First-principles data

| Formula | Case | Functional | Remark | Result |
|---|---|---|---|---|
| clean (111) facet of Cu | reaction HfCp(NMe2)3 → C11H22HfN3* + H* (by C-H scission; HfCp(NMe2)3 = (cyclopentadienyl)tris(dimethylamido)hafnium) at a full inhibitor layer of ethanol (bound by EtOH → C2H5O* + ½ H2; 4.7 per nm²), 1.48 nm² supercell, gas pressure 10 Pa | transition-state theory on r2SCAN+rVV10 | not checked against measurements; a product has no bond to the surface, and might desorb; assumes that the H is carried off; the inhibitors move aside, over an unknown barrier; with estimated vibrations | lg(r_net / s⁻¹) per site, competing pathways excluded, T = 150 °C -9.9; lg(r_net / s⁻¹) per site, competing pathways excluded, T = 250 °C -8.5; lg(r_net / s⁻¹) per site, competing pathways excluded, T = 350 °C -7.5 |
| a-HfO2 (6.7 OH/nm²) | reaction Ru(tmm)(CO)3 → Ru(tmm)(CO)2* + CO (Ru(tmm)(CO)3 = tricarbonyl(trimethylenemethane)ruthenium) at a full inhibitor layer of butylphosphonic acid (bound by BuPO3H2 + OH* → PC4H10O3* + H2O; 3.3 per nm²), 1.19 nm² supercell, gas pressure 10 Pa | transition-state theory on rev-vdW-DF2//r2SCAN+rVV10 | not checked against measurements; a higher saddle may lie on the way; an unconfirmed saddle; an upper limit; assumes that the by-product leaves freely; one patch of a glass that a learned potential made; the final products' energy is unknown; with estimated vibrations | lg(r_net / s⁻¹) per site, competing pathways excluded, T = 150 °C -35.0; lg(r_net / s⁻¹) per site, competing pathways excluded, T = 250 °C -28.5; lg(r_net / s⁻¹) per site, competing pathways excluded, T = 350 °C -24.0 |
| a-Al2O3 (7.2 OH/nm²) | reaction OH* + HCOOH → O2CH* + H2O, 1.11 nm² supercell, gas pressure 10 Pa | transition-state theory on ωB97M-V//r2SCAN+rVV10 | r2SCAN+rVV10 missed its lab check on sticking probabilities; includes a surface proton's move; one patch of a glass that a learned potential made; other bonds change too; the slab has a lower form; with estimated vibrations | lg(r_net / s⁻¹) per site, competing pathways excluded, T = 150 °C 4.2; lg(r_net / s⁻¹) per site, competing pathways excluded, T = 250 °C 4.4; lg(r_net / s⁻¹) per site, competing pathways excluded, T = 350 °C 4.2; lg(r_net / s⁻¹) per site, competing pathways excluded, T = 450 °C 4.1 |
| a-SiO2 (4.1 OH/nm²) | reaction O-H* + RuO4 → O-RuO3(OH)* at a full inhibitor layer of octylphosphonic acid (bound by OctPO3H2 + OH* → PC8H18O3* + H2O; 4.1 per nm²), less one molecule per cell,, 1.45 nm² supercell, gas pressure 10 Pa | transition-state theory on HSE06-D3(BJ)//r2SCAN+rVV10 | not checked against measurements; an unconfirmed saddle; one patch of a glass that a learned potential made; the product can fall back, so it assumes a further step that takes 1 s; the reference layer relaxed to a lower form; the slab has a lower form; with estimated vibrations | lg(r_net / s⁻¹) per site, competing pathways excluded, T = 150 °C -22.7; lg(r_net / s⁻¹) per site, competing pathways excluded, T = 250 °C -20.7; lg(r_net / s⁻¹) per site, competing pathways excluded, T = 350 °C -19.3 |
| clean (110) facet of W | reaction WOCl4 → WOCl3* + Cl* at a full inhibitor layer of butanethiol (bound by BuSH → C4H9* + S* + ½ H2; 2.7 per nm²), less one molecule per cell,, 1.48 nm² supercell, gas pressure 10 Pa | transition-state theory on optB88-vdW//r2SCAN+rVV10 | not checked against measurements; an unconfirmed saddle; the product can fall back, so it assumes a further step that takes 1 s; with estimated vibrations | lg(r_net / s⁻¹) per site, competing pathways excluded, T = 250 °C 2.5; lg(r_net / s⁻¹) per site, competing pathways excluded, T = 400 °C 1.9; lg(r_net / s⁻¹) per site, competing pathways excluded, T = 550 °C 1.6 |
| amorphous TiO2 with 4.1 OH per nm² | reaction MoCl5 → MoCl4* + Cl* at a full inhibitor layer of acetylacetone (enol) (bound by Hacac + OH* → C5H7O2* + H2O; 2.0 per nm²), 1.46 nm² cell, gas at 10 Pa | transition-state theory on HSE06-D3(BJ)//r2SCAN+rVV10 | not checked against measurements; from a constrained structure, not a true saddle; in the adsorbed product the ligand only bridges to the surface; one patch of a glass that a learned potential made; the product can fall back, so it assumes a further step that takes 1 s; the top may be a constrained point on the way into the layer; with estimated vibrations | lg(r_net / s⁻¹) per site, competing pathways excluded, T = 250 °C -1.0; lg(r_net / s⁻¹) per site, competing pathways excluded, T = 400 °C -3.9; lg(r_net / s⁻¹) per site, competing pathways excluded, T = 550 °C -5.8 |
| amorphous Si3N4 with 4.3 NH2 and 4.3 NH per nm² | reaction N-H* + Ru(tmm)(CO)3 → N-Ru(CO)3(tmm·H)* (Ru(tmm)(CO)3 = tricarbonyl(trimethylenemethane)ruthenium) at a full inhibitor layer of dichlorodimethylsilane (bound by SiMe2Cl2 + H* → SiC2H6Cl* + HCl; 2.6 per nm²), 1.16 nm² cell, gas at 10 Pa | transition-state theory on rev-vdW-DF2//r2SCAN+rVV10 | not checked against measurements; from a constrained structure, not a true saddle; its edge-sharing tetrahedra may be unusually reactive; one patch of a glass that a learned potential made; the product can fall back, so it assumes a further step that takes 1 s; the slab has a lower form; with estimated vibrations | lg(r_net / s⁻¹) per site, competing pathways excluded, T = 150 °C -39.9; lg(r_net / s⁻¹) per site, competing pathways excluded, T = 250 °C -34.9; lg(r_net / s⁻¹) per site, competing pathways excluded, T = 350 °C -31.5 |
| clean (110) facet of Mo | reaction MoOF4 → MoOF3* + F* at a full inhibitor layer of aniline (bound by aniline → C6H6N* + ½ H2; 2.6 per nm²), 1.54 nm² supercell, gas pressure 10 Pa | transition-state theory on optB88-vdW//r2SCAN+rVV10 | not checked against measurements; each molecule is taken to wait as the bound ion; its electronic state is in doubt; the adsorbed precursor is ionized, so this holds only at about one per cell; the inhibitors move aside, over an unknown barrier; the product can fall back, so it assumes a further step that takes 1 s; the top may be a constrained point on the way into the layer; with estimated vibrations | lg(r_net / s⁻¹) per site, competing pathways excluded, T = 250 °C -2.6; lg(r_net / s⁻¹) per site, competing pathways excluded, T = 400 °C -2.8; lg(r_net / s⁻¹) per site, competing pathways excluded, T = 550 °C -4.5 |